Task: estimate the PBEsol on HSE06 geometries result for Ni on Ti's site in anatase TiO2 (space group I41/amd) (charge +2, spin 1, about C2 symmetry, nucleus: Ti with 6 O at 1.87 to 2.37 Å, 2.37 Å from the atom with the most spin, mean of 2 alike) (remark: hardly checked against measurements for such a metal; a lower, rearranged state exists).
Answer: isotropic hyperfine parameter a for ⁴⁷Ti 0.70 MHz and dipolar hyperfine constant T for ⁴⁷Ti (A∥ = a_iso + 2T) -0.04 MHz

Task: estimate the DD-PBE0 on HSE06 geometries result for a Ti dopant on a Hf site adjacent to a Zr dopant on a Hf site (Ti_Hf–Zr_Hf) in HfO2 (space group Pca21) (charge +1, spin 1/2, about C1 symmetry, nucleus: Ti with 7 O at 1.88 to 2.27 Å, part of the defect, 2.15 Å from the atom with the most spin) (remark: transition-metal guests' couplings missed their lab check; a lower, rearranged state exists; much of the isotropic part may be the PAW potential's error; the electron may be partly the host's own; the orbital term is left out, and may be large).
Answer: isotropic hyperfine parameter a for ⁴⁷Ti 3.22 MHz